Calculated properties

[sX-LDA] Sc2Se3 [R-3m], sheet, 1 layer: calculated VBM–CBM gap = 2.09 eV; vs observed: bulk Sc2Se3 (Fddd): band gap 2.13 eV
[HSE06] VW₈ [I4/mmm, No. 139], (100) face, 9.4 Å thick layer: calculated VBM–CBM gap = 0.00 eV
[HSE06] Pb₄Mg₂Ge₂SeS₇ [Fmm2, No. 42]: calculated VBM–CBM gap = 0.63 eV
[r²SCAN] Sr₂CdO₃ [Immm, No. 71]: calculated VBM–CBM gap = 2.43 eV
[MS0] TaHf₂S₄Te₂ [Cm, No. 8]: calculated VBM–CBM gap = 0.00 eV
[HSE06] hafnium diboride, (10-11) film, around 15 angstroms thick, outermost hafnium swapped out for vanadium: calculated VBM–CBM gap = 0.00 eV
[HSE06] Co₂Pt [I4/mmm, No. 139]: calculated VBM–CBM gap = 0.00 eV
[r²SCAN] V3Ru4Ni [I4/mmm]: calculated VBM–CBM gap = 0.00 eV
[HSE06] TiNi₄Cu₃ [I4/mmm, No. 139]: calculated VBM–CBM gap = 0.00 eV
[HSE06] Mg₂CdZnO₄ [I-42m, No. 121]: calculated VBM–CBM gap = 2.99 eV
[WC] Mg2Au9 [C2/m]: calculated VBM–CBM gap = 0.00 eV
[HSE06] V₅Mo₄ [I4/mmm, No. 139]: calculated VBM–CBM gap = 0.00 eV
[HSE06] NaO₂Cl [C2/c, No. 15], (110) face, 12.9 Å thick layer: calculated VBM–CBM gap = 4.37 eV
[r²SCAN] ZrMo₆P₄ [P-6m2, No. 187]: calculated VBM–CBM gap = 0.00 eV
[r2SCAN+SOC] YScGe₂ [Pmc2₁, No. 26], (110) face, 9.4 Å thick layer: calculated VBM–CBM gap = 0.00 eV
[MS-PBEl] CaNbO₃ [Pnma, No. 62], (100) face, 11.3 Å thick layer: calculated VBM–CBM gap = 0.00 eV
[PBEsol+DMFT] ScRuCoP₂ [I-4m2, No. 119]: calculated VBM–CBM gap = 0.00 eV
[HSE06] Th₂Pd₂In [P4/mbm, No. 127], (100) face, 3.9 Å thick layer: calculated VBM–CBM gap = 0.00 eV
[mBEEF] Fe₃Ni [Immm, No. 71], (100) face, 8.6 Å thick layer: calculated VBM–CBM gap = 0.00 eV
[PBEsol] Fe₈Sn [I4/mmm, No. 139], (100) face, 11.3 Å thick layer (remark: doubtful): calculated VBM–CBM gap = 0.00 eV
[PBEsol] LaZrPd₂ [P4/mmm, No. 123], (110) face, 9.5 Å thick layer: calculated VBM–CBM gap = 0.00 eV
[HSE06] TaNbN [P21/m]: calculated VBM–CBM gap = 0.00 eV
[r²SCAN] Ca₃Zn₂As₄ [C2/m, No. 12], (010) face, 6.2 Å thick layer (remark: doubtful: the gap is so narrow that the bands may be crossed or inverted): calculated VBM–CBM gap = 0.02 eV
[HSE06+D3] TaOI₂ [C2/m, No. 12]: calculated VBM–CBM gap = 1.72 eV